Simulation summary

Al₃Fe₄Ge [P4/mmm, #123], (001) surface plane, terminated by a half-occupied layer of Ge, with Fe beneath
functional: r²SCAN
surface formation energy: 1.28 J m-2

S₄SiSn₂ [P2₁/c, #14], (100) surface plane, Sn-terminated, with S beneath
functional: r²SCAN+rVV10
surface formation energy: 0.23 J m-2

O₆RuSr₂Zn [C2/m, #12], (311̄) surface plane, O-terminated, with O beneath
functional: r²SCAN
surface formation energy: 0.86 J m-2

Cs₂In₂O₁₆Te₆ [P1̄, #2], (010) surface plane, Te-terminated, with O beneath
functional: r²SCAN
surface formation energy: 0.34 J m-2

P₃Ru [P1̄, #2], (001) surface plane, P-terminated, with Ru beneath
functional: r²SCAN
surface formation energy: 1.85 J m-2

melilite-type Na₂O₇V₂Zn, (101) surface plane, terminated by O (out of 3 O), with Na, 2 O (out of 3 O) and V beneath
functional: r²SCAN
surface formation energy: 0.41 J m-2

ErRh2Si2 [I4/mmm], (001) surface, ending in half a plane of Er over Si
functional: r²SCAN
surface formation energy: 1.79 J m-2

beryllium [P6₃/mmc, #194], (101̄1) surface plane, Be-terminated, with Be beneath
functional: r²SCAN
surface formation energy: 1.95 J m-2
lab value: Be (hcp, P63/mmc): mean surface energy = 1 J/m²

CaGa₂ [P6₃/mmc, #194], (101̄0) surface plane, terminated by a half-occupied layer of Ca, with Ga beneath
functional: r²SCAN
surface formation energy: 1.25 J m-2

AlBiS₃ [P2₁/c, #14], (001) surface plane, S-terminated, with Al beneath
functional: r²SCAN+rVV10
surface formation energy: 0.44 J m-2

B₃CNb₃ [Cmcm, #63], (001) surface plane, B3CNb3-terminated, with B3CNb3 beneath
functional: r²SCAN
surface formation energy: 3.10 J m-2

Ag2P2O7 [C2/m], (110) surface, ending in 2 O over Ag
functional: r²SCAN
surface formation energy: 0.50 J m-2

O₂SeSm₂ [P3̄m1, #164], (101̄0) surface plane, terminated by a half-occupied layer of Se, with SmO beneath
functional: r²SCAN
surface formation energy: 1.13 J m-2

LaZnSbS [R-3m], (10-11) surface, ending in Zn over Sb and S
functional: r²SCAN+rVV10
surface formation energy: 0.82 J m-2

LaZnIn5 [P4/mmm], (112) surface, ending in 2 In over LaZnIn
functional: r²SCAN
surface formation energy: 0.58 J m-2

triclinic dimagnesium diborate, (011̄) surface plane, O-terminated, with Mg beneath
functional: r²SCAN
surface formation energy: 0.87 J m-2

SrMgPt [Pnma], (101) surface, ending in SrPt over Sr
functional: r²SCAN
surface formation energy: 0.69 J m-2

La5Rh4 [Pnma], (100) surface, ending in Rh over 2 La and 2 La
functional: r²SCAN
surface formation energy: 0.87 J m-2

Ir₂La₆SeTe₃ [C2/m, #12], (201̄) surface plane, terminated by a half-occupied layer of Te, with Te and 3 La beneath
functional: r²SCAN+rVV10
surface formation energy: 1.02 J m-2

BaSr2SnO [P4/mmm], (100) surface, ending in half a plane of BaSrO over SrSn
functional: r²SCAN+rVV10
surface formation energy: 0.82 J m-2

Ba₂O₈Ti₃ [C2/m, #12], (100) surface plane, Ba-terminated, with O beneath
functional: r²SCAN
surface formation energy: 0.75 J m-2

GdH3 [P-3c1], (10-11) surface, ending in 2 H over H and Gd
functional: r²SCAN
surface formation energy: 1.10 J m-2

chromium monoarsenide [P6₃/mmc, #194], (101̄0) surface plane, As-terminated, with 2 Cr beneath
functional: r²SCAN
surface formation energy: 1.39 J m-2

Ni7PdSi8 [P-1], (-111) surface, ending in Ni2Si2 over Ni2Si2 and 2 Si
functional: r²SCAN
surface formation energy: 1.67 J m-2

strontium sulfoapatite (O₂₄P₆SSr₁₀), (0001) surface plane, Sr-terminated, with 3 O beneath
functional: r²SCAN
surface formation energy: 0.67 J m-2

BeSe₄Zn₃ [I4̄2m, #121], (102) surface plane, Se-terminated, with Zn₃BeSe₂ beneath
functional: r²SCAN
surface formation energy: 0.44 J m-2

C2H4CuN8O2 [P-1], (10-1) surface, ending in H over N
functional: r²SCAN+rVV10
surface formation energy: 0.22 J m-2

AlNb₅Sn₂ [I4/mcm, #140], (101) surface plane, Nb-terminated, with Sn beneath
functional: r²SCAN
surface formation energy: 1.93 J m-2

B₂Ca₂GeO₇ [P4̄2₁m, #113], (100) surface plane, O-terminated, with Ca beneath
functional: r²SCAN
surface formation energy: 0.90 J m-2

PdZrF6 [R-3], (10-11) surface, ending in half a plane of Pd over F
functional: r²SCAN
surface formation energy: 0.45 J m-2

Ba₃O₇Ti₂ [Fmm2, #42], (010) surface plane, BaO-terminated, with TiO₂ beneath
functional: r²SCAN
surface formation energy: 0.42 J m-2

germanium, (110) surface plane, terminated by a half-occupied layer of Ge, with Ge beneath
functional: r²SCAN
surface formation energy: 1.35 J m-2
lab value: Ge (Fd-3m): surface energy = 1.06 J/m² ({111} implied)